Computed values

| Compound | Symmetry | Functional | Result |
|---|---|---|---|
| AcBeZrN₃ | P2₁/m | r²SCAN+SOC | valence spin splitting 0.00 meV; valence spin splitting coefficient α 0.00 eV Å; conduction spin splitting 0.00 meV; conduction spin splitting coefficient α 0.00 eV Å |
| Li₂Ti₂O₅ | C2/m | r²SCAN+SOC | valence spin splitting 0.00 meV; valence spin splitting coefficient α 0.00 eV Å; conduction spin splitting 0.00 meV; conduction spin splitting coefficient α 0.00 eV Å |
| C₃H₆AgClN₄ | Pnma | r²SCAN+SOC | valence spin splitting 0.00 meV; valence spin splitting coefficient α 0.00 eV Å; conduction spin splitting 0.00 meV; conduction spin splitting coefficient α 0.00 eV Å |
| C15H18N2O4 | P-1 | r²SCAN+SOC | valence spin splitting 0.00 meV; valence spin splitting coefficient α 0.00 eV Å; conduction spin splitting 0.00 meV; conduction spin splitting coefficient α 0.00 eV Å |
| MgSn₃Br₂Cl₆ | C2/m | r²SCAN+SOC | valence spin splitting 0.00 meV; valence spin splitting coefficient α 0.00 eV Å; conduction spin splitting 0.00 meV; conduction spin splitting coefficient α 0.00 eV Å |
| SnP7 | P21/c | r²SCAN+SOC | valence spin splitting 0.00 meV; valence spin splitting coefficient α 0.00 eV Å; conduction spin splitting 0.00 meV; conduction spin splitting coefficient α 0.00 eV Å |
| Na₄NpO₄(OH)₃·2H₂O | P1̄ | r²SCAN+SOC | valence spin splitting 0.00 meV; valence spin splitting coefficient α 0.00 eV Å; conduction spin splitting 0.00 meV; conduction spin splitting coefficient α 0.00 eV Å |
| Al₂O₃ | P2₁/c | r²SCAN+SOC | valence spin splitting 0.00 meV; valence spin splitting coefficient α 0.00 eV Å; conduction spin splitting 0.00 meV; conduction spin splitting coefficient α 0.00 eV Å |
| C7H14Cl2O3 | Pmn21 | r²SCAN+SOC | valence spin splitting 0.00 meV; conduction spin splitting 0.00 meV |
| Rb₃H₆TeO₆Cl₃ | R3̄c | r²SCAN+SOC | valence spin splitting 0.00 meV; valence spin splitting coefficient α 0.00 eV Å; conduction spin splitting 0.00 meV; conduction spin splitting coefficient α 0.00 eV Å |
| orthorhombic CaTa₂O₆ | - | r²SCAN+SOC | valence spin splitting 0.00 meV; valence spin splitting coefficient α 0.00 eV Å; conduction spin splitting 0.00 meV; conduction spin splitting coefficient α 0.00 eV Å |
| C12H18O4 | Cc | r²SCAN+SOC | valence spin splitting 0.00 meV; conduction spin splitting 0.00 meV |